First-principles data

| Compound | Symmetry | Method | Result |
|---|---|---|---|
| B$_4$O$_8$Th | No. 15 | DFT (r2SCAN) | closest B–O contact distance 1.44 angstrom; closest Th–O contact distance 2.39 angstrom |
| La2RhSi3 | P6/mmm | DFT (r2SCAN) | closest Rh–Si contact distance 2.39 angstrom; closest La–Si contact distance 3.24 angstrom |
| Ca$_3$Pd$_6$Sn$_5$ | No. 59 | DFT (r2SCAN) | closest Pd–Sn contact distance 2.63 angstrom; nearest-neighbour Pd–Pd distance 2.85 angstrom; closest Ca–Pd contact distance 3.07 angstrom |
| Ba$_2$Pd$_2$Sb | No. 15 | r2SCAN+rVV10 | closest Pd–Sb contact distance 2.81 angstrom; closest Ba–Pd contact distance 3.20 angstrom |
| AgF$_5$Na | No. 15 | DFT (r2SCAN) | closest Ag–F contact distance 1.90 angstrom; closest Na–F contact distance 2.22 angstrom |
| RhSi$_2$Y | No. 63 | DFT (r2SCAN) | closest Rh–Si contact distance 2.32 angstrom; closest Y–Si contact distance 3.12 angstrom |
| Cl$_6$In$_2$K$_3$Tl | No. 12 | r2SCAN+rVV10 | closest K–Cl contact distance 3.10 angstrom; closest In–Cl contact distance 3.18 angstrom; closest Tl–Cl contact distance 3.20 angstrom |
| Hf$_5$IrNi$_2$ | No. 140 | DFT (r2SCAN) | nearest-neighbour Ni–Ni distance 2.38 angstrom; closest Hf–Ni contact distance 2.54 angstrom; closest Hf–Ir contact distance 2.77 angstrom |
| C$_{14}$H$_{26}$CoO$_6$ | No. 2 | r2SCAN+rVV10 | closest H–O contact distance 0.99 angstrom; closest H–C contact distance 1.08 angstrom; closest C–O contact distance 1.27 angstrom; closest Co–O contact distance 2.00 angstrom |
| Ba$_6$O$_{18}$Sc$_2$W$_3$ | No. 166 | DFT (r2SCAN) | closest W–O contact distance 1.83 angstrom; closest Sc–O contact distance 2.05 angstrom; closest Ba–O contact distance 2.74 angstrom |
| CaCuS$_3$Sc | No. 62 | DFT (r2SCAN) | closest Cu–S contact distance 2.27 angstrom; closest Sc–S contact distance 2.58 angstrom; closest Ca–S contact distance 2.84 angstrom |
| MnO$_8$P$_2$ | No. 15 | r2SCAN+U | nearest-neighbour O–O distance 1.47 angstrom; closest P–O contact distance 1.51 angstrom; closest Mn–O contact distance 1.87 angstrom |